According to HSE06, a pair made of a substitutional vanadium impurity at the Si site and a substitutional Cl impurity at the C site in 4H-silicon carbide (4H polytype, charge 0, spin 1, on the quasi-cubic site of C and the quasi-cubic site of Si, about Cs symmetry, nucleus: V with 4 C at 1.98 to 2.46 Å and 1 Cl at 2.35 Å, part of the defect and with the most spin) (remark: transition-metal guests' couplings missed their lab check; the orbital term is left out, and may be large) has a smallest-magnitude principal value of the ⁵¹V hyperfine tensor of -20.1 MHz, an intermediate-magnitude principal value of the ⁵¹V hyperfine tensor of -145 MHz, a largest-magnitude principal value of the ⁵¹V hyperfine tensor of -147 MHz and a core-electron contribution to the ⁵¹V Fermi contact coupling of -223 MHz.